[MS-B86bl] tetragonal SrTiO3 [I4/mcm, no. 140], In-for-Sr substitution, 1 in 8 (remark: doubtful: the cell's symmetry or starting geometry may have kept it from a lower structure): net spin magnetization integrated over the cell = 0.469 Bohr magnetons, largest atomic spin magnetic moment = 0.061 Bohr magnetons
[PBEsol] Mg2ZnSb2 [P3m1, no. 156], Cd-for-Zn substitution, 1 in 9: DOS near E_F (about ±0.4 eV) = 0.138 states/eV per atom
[MS1] Nb4N5 [I4/m, no. 87] (remark: doubtful: it includes the strain energy of another functional's geometry): formation energy per atom = -1.05 eV atom⁻¹
[PBEsol] LiTl2TiCl6(10-10) surface [R-3, no. 148], 6.0 Å film: workfunction = 4.17 eV
[PET-MAD-S 1.6 (machine-learned potential)] ordered W0.0625Mo0.9375 [Cmmm, no. 65], neutral Mo vacancy defect (site 1 of 7), 32-atom cell, W-rich: E_form = 2.80 eV
[r2SCAN+SOC] TiNb2TaC4 [P4/mmm, no. 123]: formation energy per atom = -0.83 eV atom⁻¹
[PBEsol] LuInSe2 [Cm, no. 8] (remark: doubtful: it relaxed to a cell whose proportions differ from the given one's by over 8%): average volume per atom = 26.2 Å³/atom
[r2SCAN+D4+SOC] Cd4HgSeTe4 [Cm], neutral Hg-on-Cd antisite (next to 4 Te), 30-atom cell, from the pure elements (remark: doubtful: it includes the strain energy of another functional's geometry): E_form = 0.67 eV
[r²SCAN] ZrAgAl [P31m, no. 157]: DOS near E_F (about ±0.4 eV) = 0.472 states/eV per atom
[revM06] K2ZrF6 [C2/c, no. 15], Br-for-F substitution (5-fold site), 1 in 24: theoretical widest gap in the density of states around E_F = 7.891 eV, theoretical HOMO-LUMO energy gap ΔE_HL = 7.891 eV
[HISS] Sr2Ag2Ga(100) surface [C2/c, no. 15], 10.0 Å film: theoretical band-gap energy = 0.00 eV
[PBEsol] NiCu2AgAl [Pm, no. 6]: DOS near E_F (about ±0.4 eV) = 0.629 states/eV per atom, DOS spin polarization near E_F = -12.32 %, largest atomic spin magnetic moment = 0.188 Bohr magnetons, mixing enthalpy with respect to R3m NiCu3Al and R3m NiAg3Al = 41.33 meV per atom
[PBE0-1/3] thortveitite (Sc2Si2O7), vanadium-for-Si substitution, 1 in 8: theoretical widest gap in the density of states around E_F = 5.086 eV, theoretical HOMO-LUMO energy gap ΔE_HL = 5.086 eV, net spin magnetization integrated over the cell = 1 Bohr magnetons, largest atomic spin magnetic moment = 0.795 Bohr magnetons
[HSE06] Mn3Ge(10-11) surface [P63/mmc, no. 194], 9.0 Å film: theoretical band-gap energy = 0.00 eV [experiment: bulk Mn3Ge (phase not stated): band gap 0 eV (a metal, no gap)]
[PET-MAD-S 1.6 (machine-learned potential)] Nb3Si5C8 [P3m1, no. 156]: formation energy per atom = -0.07 eV atom⁻¹
[HSE06] Hf2ZnC(11-20) surface [R-3m, no. 166], 6.5 Å film (remark: doubtful: it includes the strain energy of another functional's geometry): surface energy γ = 2.43 J m-2
[BEEF-vdW] Ca6InO8 [Fm-3m, no. 225], neutral B at an interstitial site, 30-atom cell (remark: doubtful: the average over energy may be far from the value at the Fermi level itself, and can even change the other way): DOS near E_F (about ±0.4 eV) = 0.086 states/eV per atom
[rVV10] PtSe2Br2 [C2/m, no. 12]: formation energy per atom = -0.46 eV atom⁻¹
[PBEsol] YbSn3, slab cut parallel to the (111) plane, about 11 Å thick: lattice parameter along the a axis = 6.547 Å, avg. NN distance r_NN = 3.200 Å, thickness d from the bottommost to the topmost atom = 8.008 Å
[SOGGA] Zn2Sn2AsSb3 [C2], Te substituting for Sb (site 1 of 2), 1 in 12 (remark: doubtful: it includes the strain energy of another functional's geometry): substitution energy = 0.00 eV
[r²SCAN] CaIrAl5Ga [P4mm, no. 99]: formation energy per atom = -0.55 eV atom⁻¹
[PBEsol+DMFT] Ti2NbCo2Al3 [Pmm2, no. 25], neutral Nb antisite on the Al site (next to 4 Al, 2 Nb and 6 Ti), 32-atom cell: maximum PM-phase persistent d-shell moment = 0.441 Bohr magnetons, max. d-shell μ_inst = 1.746 Bohr magnetons
[PET-OMat-S (machine-learned potential)] Ti4CoIr3Ge4 [Pm, no. 6]: aggregate shear-wave velocity V_S = 2.553 km/s, Θ_D (elastic) = 344.8 K
[LDA] Be3ZnTe3S [R3m, no. 160] (remark: doubtful: it includes the strain energy of another functional's geometry): mixing enthalpy with respect to P-43m Be3ZnTe4 and P-43m Be3ZnS4 = 59.19 meV per atom